Computed values

At the CCSD(T)//ωB97X-D3(BJ) level, the gas-phase ion-pair formation e⁻ + SiMe(NC4H8) → Si(NC4H8)⁺ + CH3⁻ + e⁻ (ligand: pyrrolidino) (remark: not checked against measurements) shows a thermochemical threshold energy at 0 K of 9.29 eV.

At the CCSD(T)//ωB97X-D3(BJ) level, the loss of C⁻ from HNC on gas-phase electron attachment to leave neutral NH (parent molecule: hydrogen isocyanide) (remark: not checked against measurements) shows a thermochemical threshold energy at 0 K of 7.73 eV.

At the B2GP-PLYP-D3(BJ)//ωB97X-D3(BJ) level, the gas-phase dissociative electron attachment e⁻ + NbEtF4 → NbF4 + C2H5⁻ (remark: not checked against measurements) shows a thermochemical threshold energy at 0 K of 2.58 eV.

At the B2GP-PLYP-D3(BJ)//ωB97X-D3(BJ) level, the gas-phase dissociative ionization e⁻ + TaMeCl4 → TaCl4 + CH3⁺ + 2 e⁻ (remark: not checked against measurements) shows a thermochemical threshold energy at 0 K of 12.16 eV.

At the PBE0-D3(BJ)//ωB97X-D3(BJ) level, the gas-phase dissociative ionization e⁻ + TaCl2(OH) → TaCl2 + OH⁺ + 2 e⁻ (remark: not checked against measurements; a ground state's spin is unsure) shows a thermochemical threshold energy at 0 K of 18.20 eV.

According to CCSD(T)//ωB97X-D3(BJ), the gas-phase dissociative ionization e⁻ + GaMe2Br → GaMe2⁺ + Br + 2 e⁻ (remark: not checked against measurements) has a thermochemical threshold energy at 0 K of 10.09 eV.

According to B2GP-PLYP-D3(BJ)//ωB97X-D3(BJ), the gas-phase ion-pair formation e⁻ + PdMe → Pd⁺ + CH3⁻ + e⁻ (remark: not checked against measurements) has a thermochemical threshold energy at 0 K of 10.15 eV.

According to r2SCAN-D4//ωB97X-D3(BJ), the gas-phase ion-pair formation e⁻ + BCl2(StBu) → BCl2⁻ + StBu⁺ (rearranged) + e⁻ (remark: not checked against measurements) has a thermochemical threshold energy at 0 K of 9.34 eV.

At the CCSD(T)//ωB97X-D3(BJ) level, the loss of Cl⁻ from NbOCl2 on gas-phase electron attachment to leave neutral NbOCl (remark: not checked against measurements; some of this molecule's thresholds have a large triples correction) shows a thermochemical threshold energy at 0 K of 1.38 eV.

At the PBE0-D3(BJ)//ωB97X-D3(BJ) level, the gas-phase dissociative ionization e⁻ + ZnMe(vinyl) → ZnMe⁺ + C2H3 + 2 e⁻ (remark: not checked against measurements) shows a thermochemical threshold energy at 0 K of 10.65 eV.

At the PBE0-D3(BJ)//ωB97X-D3(BJ) level, the gas-phase reaction e + CHF2O → COF2 + H⁺ + 2e (parent molecule: difluoromethoxy radical) (remark: not checked against measurements) shows a thermochemical threshold energy at 0 K of 13.89 eV.

According to B2GP-PLYP-D3(BJ)//ωB97X-D3(BJ), the gas-phase reaction e + WH5 → WH4 + H⁺ + 2e (remark: not checked against measurements) has a thermochemical threshold energy at 0 K of 15.87 eV.

At the ωB97M-V//ωB97X-D3(BJ) level, the gas-phase dissociative ionization e⁻ + InMe2(OH2) → InMe2⁺ + H2O + 2 e⁻ (remark: not checked against measurements) shows a thermochemical threshold energy at 0 K of 6.12 eV.

According to r2SCAN-D4//ωB97X-D3(BJ), the gas-phase dissociative ionization e⁻ + GeCl3(Me-amd) → GeCl2(Me-amd) + Cl⁺ + 2 e⁻ (Me-amd: N,N'-dimethylacetamidinato) (remark: not checked against measurements) has a thermochemical threshold energy at 0 K of 16.68 eV.

At the B2GP-PLYP-D3(BJ)//ωB97X-D3(BJ) level, the gas-phase dissociative electron attachment e⁻ + SnH3(OiPr) → SnH3 + OiPr⁻ (remark: not checked against measurements) shows a thermochemical threshold energy at 0 K of 1.62 eV.

At the B2GP-PLYP-D3(BJ)//ωB97X-D3(BJ) level, the gas-phase dissociative ionization e⁻ + Si(NEt2) → Si + NEt2⁺ (rearranged) + 2 e⁻ (remark: not checked against measurements) shows a thermochemical threshold energy at 0 K of 8.96 eV.

At the B2GP-PLYP-D3(BJ)//ωB97X-D3(BJ) level, the gas-phase dissociative electron attachment e⁻ + iBu → iPr + CH2⁻ (parent molecule: isobutyl radical) (remark: not checked against measurements) shows a thermochemical threshold energy at 0 K of 3.46 eV.

At the CCSD(T)//ωB97X-D3(BJ) level, the gas-phase dissociative electron attachment e⁻ + SiFBrI → SiBrI⁻ + F (remark: not checked against measurements) shows a thermochemical threshold energy at 0 K of 3.04 eV.

According to PBE0-D3(BJ)//ωB97X-D3(BJ), the gas-phase dissociative ionization e⁻ + Me2S2 → CH3SSCH2 + H⁺ + 2 e⁻ (parent molecule: dimethyl disulfide) (remark: not checked against measurements) has a thermochemical threshold energy at 0 K of 17.53 eV.

At the B2GP-PLYP-D3(BJ)//ωB97X-D3(BJ) level, the gas-phase dissociative ionization e⁻ + TiF(NH3) → TiF + NH3⁺ + 2 e⁻ (remark: not checked against measurements; a ground state's spin is unsure) shows a thermochemical threshold energy at 0 K of 10.99 eV.

According to B2GP-PLYP-D3(BJ)//ωB97X-D3(BJ), the gas-phase ion-pair dissociation e⁻ + MoO2Cl → MoO2⁺ + Cl⁻ + e⁻ (remark: not checked against measurements; spin-contaminated) has a thermochemical threshold energy at 0 K of 9.72 eV.

At the r2SCAN-D4//ωB97X-D3(BJ) level, the reaction ScBr2(NH2)(g) + e⁻ → ScBr2(g) + NH2⁺(g) + 2e⁻ (remark: not checked against measurements) shows a thermochemical threshold energy at 0 K of 15.37 eV.

According to B2GP-PLYP-D3(BJ)//ωB97X-D3(BJ), the gas-phase dissociative ionization e⁻ + GeMeBr → GeBr + CH3⁺ + 2 e⁻ (remark: not checked against measurements) has a thermochemical threshold energy at 0 K of 12.41 eV.

According to ωB97M-V//ωB97X-D3(BJ), the loss of Cl⁻ from SiCl2I on gas-phase electron attachment to leave neutral SiClI (remark: not checked against measurements) has a thermochemical threshold energy at 0 K of -0.78 eV.

At the B2GP-PLYP-D3(BJ)//ωB97X-D3(BJ) level, the gas-phase dissociative electron attachment e⁻ + MoCl(NH2) → Mo(NH2) + Cl⁻ (remark: not checked against measurements; a structure keeps a stray imaginary mode) shows a thermochemical threshold energy at 0 K of 0.99 eV.

According to ωB97M-V//ωB97X-D3(BJ), electron-impact ion-pair formation from gas-phase SnF4(CO) producing SnF4⁻ and CO⁺ (remark: not checked against measurements) has a thermochemical threshold energy at 0 K of 11.98 eV.

According to CCSD(T)//ωB97X-D3(BJ), the loss of H⁻ from InHI on gas-phase electron attachment to leave neutral InI (remark: not checked against measurements) has a thermochemical threshold energy at 0 K of 0.10 eV.

At the B2GP-PLYP-D3(BJ)//ωB97X-D3(BJ) level, the gas-phase ion-pair dissociation e⁻ + SiF(OH)3 → Si(OH)3⁺ + F⁻ + e⁻ (remark: not checked against measurements) shows a thermochemical threshold energy at 0 K of 10.30 eV.

According to ωB97M-V//ωB97X-D3(BJ), the loss of Cl⁻ from TiCl3(OAc) on gas-phase electron attachment to leave neutral TiCl2(OAc) (remark: not checked against measurements) has a thermochemical threshold energy at 0 K of -0.56 eV.

At the CCSD(T)//ωB97X-D3(BJ) level, the loss of Cl⁻ from MoOCl3 on gas-phase electron attachment to leave neutral MoOCl2 (remark: not checked against measurements; some of this molecule's thresholds have a large triples correction) shows a thermochemical threshold energy at 0 K of -0.24 eV.

At the ωB97M-V//ωB97X-D3(BJ) level, the gas-phase dissociative ionization e⁻ + InMe3(NCMe) → InMe2(NCMe)⁺ + CH3 + 2 e⁻ (NCMe: acetonitrile) (remark: not checked against measurements) shows a thermochemical threshold energy at 0 K of 7.61 eV.

According to PBE0-D3(BJ)//ωB97X-D3(BJ), the gas-phase dissociative ionization e⁻ + InEt(hmds) → In(hmds)⁺ + C2H5 + 2 e⁻ (hmds: bis(trimethylsilyl)amido) (remark: not checked against measurements) has a thermochemical threshold energy at 0 K of 7.94 eV.